## reaction cyclo[CCCHCHCH]* → CCHCHCHC* on Mo(110) precovered with 10.7 O per nm², periodic surface cell of 1.12 square nanometres
r2SCAN+rVV10//rev-vdW-DF2 results
remark: the same calculation in rev-vdW-DF2 missed its lab check on clean surfaces' barriers; the layer rearranges into a higher form than its reference, and a lower one may exist; the layer has a lower arrangement that the search missed; the barrier may be far too high, as the path may not begin at the reactant's lowest pose
reverse activation barrier from the adsorbed product: 1.58 eV